Formula; Space group; Case; Theory; Remark; Result; experiment
cubic Ag3Bi; Pm-3m, No. 221; -; WC; -; "D(E) averaged from about 0.2 eV below to about 0.2 eV above EF 0.294 states/eV per atom; average Fermi velocity 11.00 10⁵ m/s"; -
trigonal AuPdSn2; P-31m, No. 162; at the lattice parameters of AuCuSn2; GGA-PBEsol; doubtful; D(E) averaged from about 0.4 eV below to about 0.4 eV above EF 0.398 states/eV per atom; -
diamond-cubic Ge; Fd-3m; -; GFN1-xTB (tight binding); -; incompressibility 69 GPa; bulk modulus 75 GPa (4-coordinated)
HgTiO3; Imma; -; DFT-LDA; -; formation enthalpy -2.18 eV atom⁻¹; -
tetragonal Fe2PtNi; P4/mmm, No. 123; -; GGA-PBEsol; -; magnetization M 1.60 μB per atom; -
monoclinic ordered Sn0.0625Ge0.1875Si0.75; Cm, No. 8; (100) plane strained biaxially by +0.8%; HSE06@PBE; doubtful: the step to a band edge, which was taken from another method's bands, may not hold here; theoretical minimum vertical band gap 0.965 eV; -
hexagonal Ta6TiSiC4; P-6m2, No. 187; -; GGA-PBE; -; "ρ 12.48 g/cc; average distance from each atom to its closest neighbor 2.308 angstrom; length of lattice vector a 3.128 angstrom; cell parameter along the c axis 19.00 angstrom; average of the 12 shortest interatomic distances from the Ti site 3.058 angstrom"; -
alpha-quartz SiO2; P3121; +2.25% biaxial strain in the (0001) plane; Tersoff (force field); -; lowest optical-branch frequency at the BZ center (negative for an imaginary mode) 139.8 1/cm; -
orthorhombic Nb2CN; Cmmm, No. 65; shear strain of +1.5% between the [010] and [001] directions; GGA-PBE; -; D(E) averaged from about 0.4 eV below to about 0.4 eV above EF 0.398 states/eV per atom; -
rhombohedral ordered GaSe0.5S0.5; R3m, No. 160; -; SevenNet-0+D3(BJ) (machine-learned potential); -; lowest optical-branch frequency at the BZ center (negative for an imaginary mode) 45.30 1/cm; -
cubic ordered Ba0.5Sr0.5Ti0.5Zr0.5O3; F-43m, No. 216; -; GGA-PBEsol; -; "length of lattice vector a 8.098 angstrom; ρ 5.754 g/cc; average distance from each atom to its closest neighbor 2.157 angstrom"; -
NbMoTe4; -; two-dimensional crystal; PET-OMAD-S (machine-learned potential); -; formation enthalpy -0.32 eV atom⁻¹; -
trigonal ordered CdS0.5Te0.5; P3m1, No. 156; (0001) plane strained biaxially by +1.5%; PET-OMAD-S (machine-learned potential); without LO-TO splitting; highest phonon wavenumber at q = 0 (without LO–TO splitting) 252 1/cm; -
VSClBr; Imm2; -; rSCAN; -; magnetization M 0.25 μB per atom; -
rhombohedral C3Si2; R3m, No. 160; (11-20) plane strained biaxially by -1%; MACE-MPA-0 (machine-learned potential); -; "strain energy per atom 2.942 meV per atom; mean in-plane stress σ∥ (positive = tensile) -4.898 GPa"; -
monoclinic SnSi2O6; C2, No. 5; -; r²SCAN; -; theoretical band-gap energy 4.07 eV; -
LaPdFeGe2; F222; -2.4% biaxial strain in the (001) plane; PET-OMat-S (machine-learned potential); -; "strain energy per atom 6.027 meV per atom; mean in-plane stress σ∥ (positive = tensile) -2.052 GPa"; -
tetragonal In2AsF; P4/nmm, No. 129; -; SevenNet-l3i5 (machine-learned potential); -; "elastic modulus C11 50.06 GPa; elastic modulus C12 28.57 GPa; elastic modulus C13 23.36 GPa; elastic modulus C33 72.08 GPa; elastic modulus C44 -0.66 GPa"; -
hexagonal AgNaBeF4; P63, No. 173; -; GGA-PBEsol; -; volume per atom 13.3 Å³ per atom; -
orthorhombic Cr2FeF9; Cmcm, No. 63; -; PBE+U; -; volume per atom 15.1 Å³ per atom; -
tetragonal Ru2HgSi; P4/mmm, No. 123; -; GGA-PBEsol; -; volume per atom 14.5 Å³ per atom; -
ScTaO4; P-4m2; -; GW (G0W0@PBE); -; theoretical minimum vertical band gap 4.085 eV; -
Sn2SSe3; -; sheet; GGA-PBEsol; -; hole effective mass mh* harmonically averaged over directions 0.380 m₀; -
tetragonal MnRuGa2; P4/mmm, No. 123; -; GGA-PBEsol; -; formation enthalpy -0.20 eV atom⁻¹; -